free-standing porous graphene (one hexagon of six atoms removed, all 6 edge atoms singly H-terminated) with one H₂O molecule on it by rev-vdW-DF2 on r²SCAN+rVV10 geometries (remark: r2SCAN+rVV10 missed its lab check on the few such cases measured) => physisorption energy (negative if bound) -0.280 eV